First-principles data

Ca₂FeAlO₅ (space group P2₁/m)
functional: r2SCAN+U
formation energy from the elements: -2.91 eV per atom
lab value: Ca4Al2Fe2O10 (Ima2): formation enthalpy = -5080 kJ/mol (298 K)

Cu₃Ga₄Se₈ (space group P1)
functional: r2SCAN+rVV10
formation energy from the elements: -0.55 eV per atom

MgZn4O5 (space group I-4)
functional: r2SCAN+rVV10
formation energy from the elements: -1.91 eV per atom

La₂SiO₄Te (space group Pbcm)
functional: DFT-r2SCAN
shear modulus G: 48 GPa
modulus of elasticity: 125 GPa

B₇C₂N₇ (space group Cm)
functional: DFT-r2SCAN
volume: 9.3 Å^3/atom

Ruddlesden-Popper Ba2SnO4 (space group I4/mmm)
functional: the study of doping limits (r2SCAN, against HSE06's band edges)
p-type Fermi-level pinning energy above the valence-band maximum: 0.81 eV
n-type Fermi-level limit below E_C: 0.05 eV

KNa₁₃Ra₇Ba₁₄Hg₇As₁₄S₁₄ (space group P3), neutral vacancy on the sulfur sublattice (V_S), sulfur-rich environment
functional: DFT-r2SCAN
defect formation enthalpy ΔH_f: 4.73 eV

TiFe (space group Pm3̄m), elements: metals
functional: DFT-r2SCAN
lowest antisite pair formation energy: 2.27 eV

Ti₆PdZn (space group Pmna)
functional: r2SCAN+rVV10
remark: the magnetic order is undecided
magnetic moment per atom: 0.00 μB/atom

Ba₈MgSc₃Nb₄O₂₄ (space group Pm3̄m)
functional: DFT-r2SCAN
formation energy from the elements: -3.30 eV per atom

Mg₇Zn₂As₂Te₆ (space group P3̄m1)
functional: DD-r2SCANH with spin-orbit coupling
calculated E_g: 1.55 eV

TaSi₂P₄ (space group P6₃/mmc)
functional: DFT-r2SCAN
formation energy from the elements: -0.37 eV per atom